Simulation summary

- Br6Li2PTl (space group R-3, #148): optPBE-vdW energy of formation -1.14 eV per atom
- Hf2RhPt3 (space group P4mm): DFT (LDA) (remark: doubtful: it includes the strain energy of another functional's geometry) energy of formation -0.88 eV per atom
- Cu2Ag2SnSb (space group P4mm): DFT (PBEsol) (remark: without LO-TO splitting) top optical phonon 186 cm⁻¹
- CdZn4S3Te2 (space group R3m), +1.5% biaxial strain in the (11-20) plane, other dimensions held: hybrid DFT (HSE06) calculated smallest direct gap 1.143 eV, energy relative to the unstrained cell 4.577 meV/atom, mean in-plane stress, positive in tension 1.927 GPa
- Cl5In3Na2 (space group C2/m, #12): PET-MAD-S 1.6 (machine-learned potential) shear modulus (Hill average) 9.39 GPa, Young's modulus (Hill average) 23.80 GPa, highest zone-centre vibration of the computed cell 198.8 cm⁻¹, Poisson's ratio (Hill average) 0.268, longitudinal speed of sound in a polycrystal 2.935 km/s, transverse speed of sound in a polycrystal 1.653 km/s
- MnGa2S4 (space group I-4), +1.5% biaxial strain in the (001) plane: MGGAC net moment 0.71 μB per atom
- Ca2O8Sn3 (space group C2/m, #12), under uniaxial strain of -1% in the [010] direction: optB88-vdW volume 14.3 Å³ per atom
- full-Heusler Ru2SiV, at 10 GPa: DFT (PBEsol) (remark: not the ground state) volume 12.2 Å³ per atom